Ti2Nb2VN5 (R3m), +1.5% biaxial strain in the (0001) plane, other dimensions held
functional: DFT-LDA
average distance from each atom to its closest neighbor: 2.114 Å
shortest V nearest-neighbour distance: 2.068 Å
d_max from V to its first coordination shell: 2.100 Å